DFT results

We ran r²SCAN on Mg4Ta2O9 (P3c1) and found that its modulus of rigidity (G) is 91 GPa and its modulus of elasticity in tension is 232 GPa.
When SrCa7Hf12O32 (Cm) is calculated with r²SCAN, the modulus of rigidity (G) is 54 GPa and the modulus of elasticity in tension is 142 GPa.
When BaNb8O14 (Pbam) is calculated with r²SCAN, the modulus of rigidity (G) is 113 GPa and the modulus of elasticity in tension is 283 GPa.
We ran r²SCAN on RbAgZrS3 (Cmc21) and found that its modulus of rigidity (G) is 16 GPa and its modulus of elasticity in tension is 41 GPa.